Crystal & System & Method & Remark & Result \\
\hline
2×1-reconstructed Ge(100) with both atoms of each dimer terminated by one H apiece & reaction Ge-H* + MoCl5 → Ge-Cl* + MoHCl4, 1.28 nm² of surface per supercell & r2SCAN+rVV10 & - & Ge–Cl separation at the saddle point for the bond that forms 2.44 angstrom; Mo–H separation at the saddle point for the bond that forms 1.76 angstrom; dTS(Ge–H) of the bond cleaved in the reaction 1.93 angstrom; lower bound for the imaginary normal-mode frequency of the first-order saddle point 52 1/cm \\
H-terminated Si0.5Ge0.5(100)-(2×1) (one H per dimer atom) & reaction Ge-H* + SiCl4 → Ge-Cl* + SiHCl3, 1.22 nm² of surface per supercell & r2SCAN+rVV10 & one random arrangement of the alloy & Ge–Cl separation at the saddle point for the bond that forms 2.54 angstrom; Si–H separation at the saddle point for the bond that forms 1.55 angstrom; dTS(Ge–H) of the bond cleaved in the reaction 2.00 angstrom; dTS(Si–Cl) of the bond cleaved in the reaction 2.22 angstrom; lower bound for the imaginary normal-mode frequency of the first-order saddle point 127 1/cm; ZPE contribution to the energy of the transition state measured from the separated reactants 0.02 eV \\